{"formula": "a-InGaZnO4 model prepared by cooling at 3 K/ps", "case": "Zn atom (bonded to 4 O at 1.88 to 2.11 Å), no defects, quench #3", "xc": "r²SCAN with semicore states", "remark": "such values missed their lab check; a learned potential made the glass", "quadrupole coupling C_Q of ⁶⁷Zn [MHz]": 27.7}